Calculated properties

Compound & Case & Method & Remark & Result \\
\hline
amorphous HfO2 with 6.7 OH per 100 Å² of surface & reaction Hf(NEtMe)4 → HfC12H32N4(H)* (in which the surface's O-H bond parts, with what it took from the surface in brackets; Hf(NEtMe)4 = tetrakis(ethylmethylamido)hafnium) at a full inhibitor layer of (dimethylamino)trimethylsilane (bound by SiMe3(NMe2) + H* → SiC3H9* + C2H7N; 2.5 per nm²), 1.19 nm² cell, gas at 10 Pa & transition-state theory on ωB97M-V//r2SCAN+rVV10 & not checked against measurements; a product has no bond to the surface, and might desorb; an unconfirmed saddle; one patch of a glass that a learned potential made; with estimated vibrations & base-10 logarithm of the reverse rate coefficient in s⁻¹ at 250 °C 11.8 \\
TiN (100), bare & reaction [C6H6N]* + WOCl4 → Cl* + [C6H6N]WOCl3 at a full inhibitor layer of aniline (bound by aniline → C6H6N* + ½ H2; 4.5 per nm²), 1.78 nm² cell, gas at 10 Pa & transition-state theory on r2SCAN+rVV10 & not checked against measurements; from a constrained structure, not a true saddle; in the adsorbed product the ligand only bridges to the surface; other bonds change too; the top may be a constrained point on the way into the layer; with estimated vibrations & base-10 logarithm of the reverse rate coefficient in s⁻¹ at 400 °C 4.0 \\
β-Si3N4(0001) surface terminated with 6.0 Si-H and 6.0 NH groups per nm² & reaction Si-H* + MoF6 → Si-F* + MoHF5, 1.50 nm² cell, gas at 10 Pa & transition-state theory on r2SCAN+rVV10 & this method missed its lab check on sticking probabilities & base-10 logarithm of the reverse rate coefficient in s⁻¹ at 250 °C 1.7; log10 of the reaction probability at 250 °C -7.9 \\
bare Cu(111) & reaction [C7H5O2]* + HfCl4 → Cl* + [C7H5O2]HfCl3* at a full inhibitor layer of benzoic acid (bound by PhCOOH → C7H5O2* + ½ H2; 5.4 per nm²), 1.48 nm² cell, gas at 10 Pa & transition-state theory on optB88-vdW//r2SCAN+rVV10 & not checked against measurements; a chelated product may be lower; an inhibitor lifts off the surface, over an unknown barrier; from a constrained structure, not a true saddle; includes a rearrangement of the surface; the top may be a constrained point on the way into the layer; with estimated vibrations & base-10 logarithm of the reverse rate coefficient in s⁻¹ at 250 °C -5.5 \\